First-principles data

LiAl2Se3I (Cm) by PBEsol → crystal density 3.85 g/cm^3